DFT results

r²SCANh run on NbSb₃O₇ [P1̄] finished: calculated minimum direct energy gap = 3.27 eV, calculated E_g (with SOC) = 3.24 eV, theoretical density = 5.75 g cm⁻³, energy relative to competing phases = 58 meV per atom
r²SCAN+rVV10 run on (100) ordered ZnSnAs₁.₅P₀.₅ surface [C2] (remark: may be polar) finished: surface energy γ = 1.1 J m⁻²
r²SCAN+rVV10 run on ReMoS₃Cl [P1̄] finished: theoretical density = 6.04 g cm⁻³, energy relative to competing phases = 37 meV per atom, cohesive energy E_c = 4.91 eV atom⁻¹
rev-vdW-DF2 run on indium tin antimonide In₂Sn₂Sb₃ [R3̄m] finished: theoretical density = 6.76 g cm⁻³, energy relative to competing phases = 25 meV per atom, density of states at the Fermi energy = 0.47 per eV per atom
HSE06 run on beryllium tin oxide BeSn₂O₅ [Cmcm] finished: atomic volume = 12 Å³/atom
derived from AMSET without the carriers' screening of phonons (r²SCAN's bands fitted to HSE06's, with spin-orbit coupling), and from the phonons' Boltzmann equation (r²SCAN+rVV10) run on LiCuAsP3 [P-1], temperature: 300 finished: peak p-type ZT at 600 K with the lattice thermal conductivity scaled from 300 K = 0.38
r²SCAN, from the elastic constants run on Si₅C₂N₄ [P31m] finished: compressional wave speed in the polycrystal = 11.32 km/s, S-wave velocity V_S of the polycrystalline aggregate = 7.04 km/s, elastic Debye temperature = 1046 K
PBE0 run on calcium fluoride CaF₂ [Fm3̄m] finished: formation energy from the elements = -4.1 eV atom⁻¹; vs measured: formation enthalpy -1219.6 kJ/mol
r2SCAN run on KTaWSi4N8 [Pmc21] finished: atomic volume = 12 Å³/atom
r2SCAN run on Mo10Re3Al [P4/mmm], (110) surface finished: work function Φ = 4.6 eV
r2SCAN run on Ga₇AsN₆ [R3] finished: formation energy from the elements = -0.5 eV atom⁻¹
Boltzmann equation in PET-MAD, on a structure that the potential relaxed and DFT didn't run on SnIn₁₀Pb₂Tl₂Te₁₉ [C2], temperature: 300 finished: relative weight of the Wigner coherence term in κ_lat at 300 K (BTE with an ML interatomic potential) = 31.32 %, Γ_4ph/Γ_total of heat-carrying modes (300 K, BTE, ML potential) = 11.4 %, thermal-conductivity-weighted median phonon mean free path at 300 K from the BTE with a machine-learning interatomic potential = 29.6 nm, aa component of the lattice thermal conductivity tensor at 300 K (phonon Boltzmann equation, ML interatomic potential) = 0.27 W/mK, phononic thermal conductivity κ_ph parallel to the crystallographic b axis at 300 K from the BTE with a machine learning potential (MLP) = 0.22 W/mK, κ_L along c at 300 K (MLIP-BTE) = 0.24 W/mK